Computed values

HSE06 hybrid DFT predicts that Ti at the Zr position next to a native O interstitial (Ti(Zr)–O(i)) in monoclinic ZrO2 [#14] (charge -1, spin 1/2, about C1 symmetry, nucleus: O with 1 O at 2.04 Å and 3 Zr at 2.09 to 2.22 Å, 2.04 Å from the atom with the most spin) (remark: this charge is never the stable one) has a ¹⁷O Fermi contact term of -53.1 MHz, an anisotropic part b of the ¹⁷O hyperfine interaction (A∥ = a_iso + 2b) of -65.8 MHz, a ¹⁷O quadrupole coupling constant of -4.35 MHz, a nuclear quadrupole coupling asymmetry η of 0.32, a ∫(ρ↑ − ρ↓) dV over the atom's Voronoi cell of 0.392 electrons and an integrated s spin density inside the atomic PAW sphere of 0.009 electrons.
r2SCAN meta-GGA predicts that a Ga atom (bonded to 4 O; 3.20 Å from the defect) at an O vacancy holding one H (charge -1; as H on metal; the missing O was bonded to 2 In and 1 Ga; nearest metals Ga at 1.5 Å, In at 1.8 Å, In at 2.3 Å, Ga at 3.0 Å and Ga at 3.3 Å) in a-InGaO (In:Ga = 1:1) (remark: such values missed their lab check; a learned potential made the glass; it may ionize in a larger cell; metals trap two of the electrons, and in HSE06 such forms are almost never as stable as charge +1) has a ⁷¹Ga quadrupolar coupling constant C_Q of 23.2 MHz and an asymmetry parameter of the nuclear quadrupole interaction of 0.32.